Computed values

Crystal & Symmetry & System & Theory & Remark & Result \\
\hline
periclase (MgO) & - & Ag replacing Mg (Ag$_{\mathrm{Mg}}$), charge 0, spin 1/2, about D4h symmetry, nucleus: Mg with 6 O at 2.08 to 2.10 Å, 4.22 Å from the atom with the most spin, mean of 2 alike & DD-PBE0 on HSE06 geometries & - & ²⁵Mg quadrupolar coupling constant C$_{Q}$ 0.70 MHz; Voronoi spin population of the atom 0.007 electrons \\
amorphous In-Ga oxide (In:Ga = 3:1) & - & O atom (bonded to 3 In and 1 Ga; 3.17 Å from the defect) at an O vacancy with one H 2.3 Å away (charge -1; as H on metal; the missing O was bonded to 4 In; the metals nearest to the vacant site are Ga at 1.6 Å, In at 2.2 Å, In at 2.3 Å, In at 2.6 Å and In at 3.7 Å) & HSE06 on r2SCAN geometries & such values missed their lab check; a learned potential made the glass; it may ionize in a larger cell; metals trap two of the electrons, and in HSE06 such forms are almost never as stable as charge +1 & nuclear quadrupole coupling constant C_Q of ¹⁷O -2.03 MHz \\
Rh & Fm$\bar{3}$m, no. 225 & pair of substitutional titanium atoms on the Rh sublattice, 108-site supercell, 2.89 Å apart, on lattice sites 2.69 Å apart, sharing 4 host neighbours & RPBE on rescaled r2SCAN geometries & the same calculation in r2SCAN missed its lab check on indium's pairs in Cu and Ag; the interaction reaches far, so further shells and periodic images may matter & binding energy (positive for attraction) -0.350 eV \\
diamond-cubic Ge & Fd-3m & In on Ge's site next to N on Ge's site, at the measured lattice, charge -1, spin 1/2, about C3v symmetry, nucleus: Ge with 4 Ge at 2.44 to 2.50 Å, 2.5 Å from the atom with the most spin, mean of 6 alike & DFT-HSE06 & the cell is far too small for this state; sensitive to the k-mesh & Voronoi spin population of the atom 0.022 electrons; s-projected spin magnetization within the atom's PAW sphere 0.004 electrons; local p-channel spin population (PAW-sphere projection) 0.004 electrons; d-orbital spin population in the atom's PAW sphere 0.001 electrons \\
PtSSe on PtS$_{2}$ with the S plane at the interface (S-Pt-Se upward), AbC AbC stacking & - & sites lettered from the bottom, anions in capitals, strained to a common lattice & optB86b-vdW & not checked against measurements; sensitive to the choice of valence shells & vertical separation between the closest atomic planes of neighboring layers 2.447 angstrom \\
o-Hf$_{0.5}$Zr$_{0.5}$O$_{2}$ (Pca2₁, polar) & - & (011) film at 0% biaxial strain, one quasi-random Hf16Zr16O64 cell, uniform polarization reversal with the polar and spacer layers swapping roles & r2SCAN+rVV10 & not checked against measurements & energy barrier to polarisation reversal, ΔE$_{b}$ 63.6 meV per formula unit; c-axis spontaneous polarization, half the polarization change on switching 53.7 μC/cm2; projection of the spontaneous electric polarisation onto the film normal 37.9 μC/cm2 \\
adsorbed platinum cluster of 3 atoms on clean distorted cubic TaN(100) & - & lowest form found, unreacted with the surface & r2SCAN+rVV10 & this method missed its lab check; the program warned about an electronic state; the slab's magnetism may be an artefact; a soft, vacancy-free slab, unlike the real crystal & binding energy per atom relative to isolated adatoms (positive = bound) 0.50 eV \\
gaseous NHCl & - & name: chlorohydridonitrogen & binary-encounter-Bethe (BEB) theory on Hartree-Fock orbitals with an ωB97M-V threshold & this method missed its lab check & peak value of the total electron ionisation cross-section Q$_{ion}$ 5.24 Å² \\
monoclinic (P21/c) ZrO2 with La on 9.38% of the cation sites and V on 9.38% of the cation sites & - & stress-free, one quasi-random Zr26La3V3O64 cell & DFT-PBEsol & - & direction-averaged clamped-strain static permittivity 25.6; lowest eigenvalue of the clamped static dielectric tensor 20.6; intermediate principal value of the clamped static dielectric tensor 26.6; largest principal low-frequency dielectric constant, clamped (fixed strain) 29.4 \\
aminated monoclinic HfO$_{2}$(001) with 3.8 × 10¹⁴ cm⁻² bridging NH$_{2}$ and 3.8 × 10¹⁴ cm⁻² bridging OH & - & O atom (bonded to C, and to Hf of the surface; accepting an H bond from N) of intact adsorbed CO2, coverage 0.95 per nm² & r2SCAN ΔSCF on r2SCAN+rVV10 geometries & not checked against measurements; the surface is metastable, as it has a lower form; at best metastable, as a reacted form is lower & O 1s BE shift (reference: O attached to C in CO$_{2}$ vapor) -5.57 eV; O 1s binding-energy shift excluding final-state relaxation, relative to O bound to C in gaseous CO$_{2}$ -2.96 eV; O 1s BE shift due to final-state effects, referenced to O bound to C in CO$_{2}$ vapor -2.61 eV \\
amorphous oxide with a metal composition of In:Ga:Zn = 1:4:1 & - & O atom (bonded to 2 Ga and 2 Zn; 3.01 Å from the defect) at an O vacancy holding one H (charge +1; as H on metal; the missing O was bonded to 1 In, 1 Ga and 2 Zn; nearest metals Zn at 1.9 Å, Zn at 1.9 Å, In at 2.2 Å, Ga at 2.5 Å and Ga at 3.6 Å) & HSE06 on r2SCAN geometries & such values missed their lab check; a learned potential made the glass & nuclear quadrupole coupling constant C_Q of ¹⁷O -2.57 MHz \\
reaction Co(iPr-amd)2(g) + 2 SiH4(g) → CoSi2(s) + 2 CH3CH(CH3)NCCH2(g) + 2 CH3CN(g) + C2H4(g) + 7 H2(g) & - & iPr-amd: N,N'-diisopropylacetamidinate & ωB97M-V with measured sublimation enthalpies and rev-vdW-DF2's formation energy of the solid & this method missed its lab check & ΔH(298 K) of reaction 4.26 eV \\
α-cristobalite SiO$_{2}$(101) with a single-silanol density of 4.9 nm⁻² & - & band of the antisymmetric N-C stretch of CH3 bonded to N (mixed with the rock of CH3 bonded to N; 3 modes per cell) at the reacting site after the step Zr-O-H* + Hf(NMe2)4 → Zr-O-Hf(NMe2)3* + HNMe2 (earlier: ZrCl4 binds at O-H and loses Cl as HCl, then H2O replaces the grafted group's Cl with OH, releasing HCl (three times)), 1.6 nm² cell & rev-vdW-DF2 & not checked against measurements; the product may have lower forms & surface-normal component of the infrared intensity per cell 21 km/mol \\
clean Cu(110) & - & surface Cu atom (bonded to H and 7 Cu; level with the adsorbate-free surface's top heavy atom; one of 2 alike) beside the adsorbed product of the step N2H4 → NHNH2* + H* (N2H4 dissociates at a bond to H), coverage 0.93 per nm² & r2SCAN+rVV10 & the product may have lower forms & d(Cu–H) 1.69 angstrom; shortest Cu–Cu bond length 2.45 angstrom; max. Cu-Cu bond distance 2.52 angstrom \\
cubic Y$_{2}$O$_{3}$ & - & Ni replacing Y (Ni$_{\mathrm{Y}}$), charge -2, spin 1/2, on the Y site with 6 O at a mean 2.28 Å, about C1 symmetry, nucleus: O with 1 Ni at 2.01 Å and 3 Y at 2.22 to 2.31 Å, 2.01 Å from the atom with the most spin & r2SCAN on HSE06 geometries & - & ¹⁷O quadrupole coupling constant -2.24 MHz; Voronoi spin population of the atom 0.011 electrons \\
PtAl2 & Fm-3m & interstitial Br, most stable site, Br takes a site of Pt and pushes that atom out, Br next to 8 Al and 1 Pt, host Pt displaced off the lattice sites, Br taken from HBr with release of H2 & PBEsol on rescaled r2SCAN geometries & not checked against measurements; the lowest interstitial has a host atom off its site, which may take a high barrier to reach; in the undisturbed crystal it would dissolve less, bind to vacancies much more strongly and perhaps move faster & E$_{sol}$ (no ZPE) 1.35 eV; solution energy with zero-point vibrational energy (ZPVE) evaluated at the r2SCAN level 1.34 eV \\
monoclinic ZrO$_{2}$ & P2$_{1}$/c, no. 14 & complex of Ti replacing Zr and Ca replacing Zr (Ti$_{\mathrm{Zr}}$–Ca$_{\mathrm{Zr}}$), charge -1, spin 1/2, about C1 symmetry, nucleus: O with 3 Zr at 2.05 to 2.18 Å, 2.76 Å from the atom with the most spin & PBEsol on HSE06 geometries & this charge is never the stable one & isotropic hyperfine interaction with the oxygen-17 nucleus -1.86 MHz; ¹⁷O anisotropic hfi parameter (A∥ − a)/2 -4.25 MHz; ¹⁷O quadrupole coupling constant -0.49 MHz; Voronoi spin population of the atom 0.026 electrons \\
pseudomorphic Si0.5Ge0.5 on Si(001) & - & Si atom (bonded to 2 Si at 2.36 Å and 1 Ge at 2.47 Å; 2.1 Å from the defect's centre; 0.7 Å into the Si from the interface) at a Ge vacancy (charge -1; spin moment 1 μB; 0.7 Å into the Si0.5Ge0.5 from the interface) in a stack & HSE06 ΔSCF & atoms' shifts narrowly missed their lab check; one small model of the interface; the mean of any spin-split line; includes a wider rearrangement of the stack; atoms move off their sites; the frozen core made Si's shifts 12% too large in test molecules; includes this model's interface dipole & E$_{B}$(Si 2p) − ⟨E$_{B}$⟩(Si 2p inside defect-free Si$_{0.5}$Ge$_{0.5}$) -0.86 eV \\
single adatom of Bi at a step of type A (square microfacet) on Ru(0001) & - & - & DFT-PBEsol & - & nearest-neighbor Ru distance at the step foot 2.84 angstrom; AIM atomic charge at the step's foot 0.24 e; size of the Hirshfeld local spin moment at the step foot 0.00 μ_B \\
one Mg atom on an ideal, vacancy-free GaS ML membrane (freestanding) & - & - & RPBE on r2SCAN+rVV10 geometries & the same calculation in r2SCAN+rVV10 missed its lab check; the highest hop lies on one face, not in the crossing & transition-state energy for penetration relative to the free atom 1.56 eV \\
amorphous oxide with a metal composition of In:Ga:Zn = 3:2:1 & - & O atom (bonded to 1 In, 1 Ga and 2 Zn; 3.88 Å from the defect) at interstitial H (charge -1; as H on metal; nearest metals In at 1.9 Å, In at 2.2 Å, In at 2.7 Å, In at 2.8 Å and Ga at 2.9 Å) & LAK on r2SCAN geometries & such values missed their lab check; a learned potential made the glass; usually not the lowest form at this charge & nuclear quadrupole coupling constant C_Q of ¹⁷O 2.49 MHz \\
a-Al$_{2}$O$_{3}$ with OH coverage of 7.2 nm⁻² & - & surface Al atom (bonded to 4 O, and to O of the adsorbate; 1.7 Å below the adsorbate-free surface's top heavy atom) beside intact adsorbed Hf(OtBu)4, coverage 0.45 per nm² & r2SCAN+rVV10 & one small patch, and a learned potential made the glass; the surface is metastable, as it has a lower form; partly dissociated, with a bond stretched by over 18%; a bond of the surface opens & minimum bond distance r$_{min}$(Al–O) 1.82 angstrom; largest bonded Al–O distance 1.95 angstrom; Al–O(ads) bond length 1.83 angstrom \\
HfZrO4 & Pc & Si on Hf's site next to Ta on Hf's site, polar orthorhombic phase, Hf and Zr in alternate (001) planes, charge +1 & DFT-r2SCAN & - & Q_O (Bader, single atom at r = 1.3 Å from the defect centre) -1.27 e; Q_O (Bader, single atom at r = 1.5 Å from the defect centre) -1.21 e; Q_O (Bader, single atom at r = 2.1 Å from the defect centre) -1.49 e; Bader charge of one O atom 2.5 Å from the defect center (lower value of the 2 types at that distance) -1.51 e; Bader charge of one O atom 2.5 Å from the defect center (higher value of the 2 types at that distance) -1.29 e; Bader charge of one O atom 2.9 Å from the defect center (lower value of the 2 types at that distance) -1.51 e \\
third intermediate in the aqueous oxidation of the Si-Si bond of SiF3-SiF3 (a cluster model of silicon) by H2O2 & - & 3 further explicit waters, etchant at 1 mol/L, multistep oxidation; at this point: adduct & ωB97M-V/SMD//B3LYP-D4 & - & bond order (Wiberg) of the Si–Si linkage to the departing fragment 0.80; IAO-derived charge of the silicon center 1.63 e; leaving-silicon IAO charge 1.56 e; Si–O Wiberg index for the newly created bond 0.68 \\
amorphous oxide of In and Ga in the atomic ratio 1:2 & - & In atom (bonded to 5 O; to 6 O without the defect; 3.34 Å from the defect) at interstitial H (charge -1; as H on metal; nearest metals Ga at 1.8 Å, In at 2.1 Å, In at 2.4 Å, In at 3.3 Å and Ga at 3.5 Å) & LAK on r2SCAN geometries & such values missed their lab check, which had only other elements; a learned potential made the glass; usually not the lowest form at this charge; includes a lasting rearrangement of the glass & indium-115 quadrupolar coupling C_Q 387 MHz \\
F-43m InP containing 6.1×10²⁰ cm⁻³ of Hg_In defects (3.12% of In sites) & - & periodic array of neutral dopants, at the undoped r2SCAN+rVV10 lattice, no spin-orbit coupling & LAK on r2SCAN geometries & not checked against measurements & E$_{V}$(doped) − E$_{V}$(undoped) with the host cores aligned 0.130 eV; spectral weight P$_{Km}$(k) of the valence band edge state 91 %; fraction of the valence band edge state on mercury 4.7 %; conduction-band shift ΔE$_{c}$ relative to the undoped crystal, aligned at the host cores 0.031 eV; Bloch character retained by the conduction band edge 100 %; projection of the CBM state onto Hg 1.2 % \\
polar o-Hf$_{0.5}$Zr$_{0.5}$O$_{2}$ co-doped on the cation sublattice with Al (9.38%) and V (9.38%) & - & stress-free, one quasi-random Hf13Zr13Al3V3O64 cell, single domain, axis 1 the long one and 3 along the polarization as counted from fluorite & DFT (LDA) & not checked against measurements & stiffness coefficient C11 315 GPa; stiffness coefficient C22 354 GPa; stiffness coefficient C33 354 GPa; stiffness coefficient C23 124 GPa; stiffness coefficient C13 102 GPa; stiffness coefficient C12 134 GPa \\
polar-face SiO$_{2}$/4H-SiC structure with one C atom near the interface replaced by B & - & 1.3 Å into the 4H-SiC from interface 1, the Si face, (0001), of 4H-SiC against SiO2, at a site bonded to 4 Si & HISS & one site in one model; shallow levels aren't counted & favoured charge state with the Fermi energy at the 4H-SiC VBM 0.00 e; stable charge state at the CBM of 4H-SiC -1 e \\
reaction Ti(CH3)2Cp2* → Ti(CH3)Cp2* + CH3* on Si-terminated C54-TiSi2(111) precovered with 8.8 Cl per nm² & - & 1.82 nm² cell & harmonic transition-state theory on optB88-vdW//rev-vdW-DF2 & the same calculation in rev-vdW-DF2 missed its lab check on clean surfaces' barriers; the barrier may be far too high, as the path may not begin at the reactant's lowest pose; the surface itself rearranges; counts from the reactant's rearranged layer; the top may be too high, as its layer is in a higher form than the reactant's; may include a further rebuilding of the surface; any barrier to entering the layer is left out; no saddle, and the path may rise further; may be too fast, as any rise to the separated fragments isn't counted & base-10 logarithm of the reaction probability per incident gas molecule at 300 °C, if not blocked by the layer -5.0 \\
bare Si0.5Ge0.5(100), with buckled dimers (p(2×2)) & - & C atom (in C8H13Pt; bonded to H, 2 C and Pt) of reacted Pt(MeCp)Me3 (split into C8H13Pt (on Ge and Si) and CH3 (on Si)), coverage 0.82 per nm² & r2SCAN+rVV10 & one random arrangement of the alloy; other products may be lower & d(C–H) 1.09 angstrom; shortest C–C bond length 1.41 angstrom; max. C-C bond distance 1.50 angstrom; d(C–Pt) 2.29 angstrom; Δz above the uppermost heavy atom of the adsorbate-free surface 1.4 angstrom \\
aqueous-phase HF attack cleaving the Ge–N linkage of the GeF$_{3}$-NH$_{2}$ cluster representing an oxidized germanium nitride surface & - & 3 further explicit waters, etchant at 1 mol/L, associative path & ωB97M-V/C-PCM//B3LYP-D4 & this method missed its lab check; no saddle was found, so a constrained structure stands in for it & ΔG‡(TS1) relative to separated reactants (Ge–F formation + 2 H transfers, 25 °C) 30.8 kJ/mol \\
amorphous Ga-Zn oxide (Ga:Zn = 1:1) & - & O atom (bonded to 3 Ga and 1 Zn; to 3 Ga without the defect; 3.98 Å from the defect) at an O vacancy (charge +2; the missing O was bonded to 4 Zn; nearest metals Zn at 2.3 Å, Zn at 2.5 Å, Zn at 2.7 Å, Zn at 2.7 Å and Ga at 3.3 Å) & HSE06 on r2SCAN geometries & such values missed their lab check; a learned potential made the glass & nuclear quadrupole coupling constant C_Q of ¹⁷O 3.45 MHz \\